Computed values

rhombohedral TiZrHf₃N₅ (R3m), neutral vacancy on the nitrogen sublattice (V_N) (site 2 of 5), 40-atom supercell; r²SCAN+SOC; density of states within about 0.4 eV of the Fermi energy: 0.336 states/eV per atom
orthorhombic Ga₂Ir₃La₃(110) surface (Cmcm), film thickness 7.8 Å; r²SCAN+D3(BJ); calculated energy gap: 0.0 eV
tetragonal PtAl₇Fe₈ (I4/mmm), close dopant pair; r²SCAN; density of states within about 0.4 eV of the Fermi energy: 0.745 states/eV per atom; electron spin polarization in an energy window around EF: -49.41 %; net spin magnetization integrated over the cell: 33.72 μ_B; max. atomic spin moment ms: 2.524 μ_B
monoclinic Sn₂Pb₃SeTe₄ (Cm), neutral selenium antisite on the tin site (Se_Sn) (site 2 of 2), vs. pure elements, 30 atoms/cell; PBEsol; formation energy: 1.6 eV
rhombohedral Pb₂IrLiO₆ (R3), indium at the lead position (In_Pb) (site 2 of 2), substituted fraction x = 1/8; HSE06; energy of substitution: -1.4 eV
trigonal W₇Ti₂ (P-3m1); OFR2; density of states within about 0.4 eV of the Fermi energy: 0.718 states/eV per atom
monoclinic Sn₄Ge₃Si₅ (Pm), neutral vacancy on the germanium sublattice (V_Ge) (site 2 of 3), 24-atom supercell; optB88-vdW; calculated HOMO-LUMO gap: 0.000 eV
cubic InCoIrSc(110) surface (F-43m), film thickness 6.7 Å; r²SCAN+rVV10; density of states within about 0.2 eV of the Fermi energy: 0.713 states/eV per atom